LDA run on AlAs2Hf5Zr in Amm2 (remark: doubtful: it includes the strain energy of another functional's geometry) finished: energy relative to the composition-weighted average of Zr6AlAs2 and Hf6AlAs2 in their P-62m forms = 13.77 meV/atom
LAK run on AlAs2Hf4Zr2 in Amm2 (remark: doubtful: it includes the strain energy of another functional's geometry) finished: energy relative to the composition-weighted average of Zr6AlAs2 and Hf6AlAs2 in their P-62m forms = 37.69 meV/atom